formula, symmetry, method, mean distance from Mo to its 14 nearest neighbours [Å]
Cr2MoSi, #40, DFT (PBE), 2.715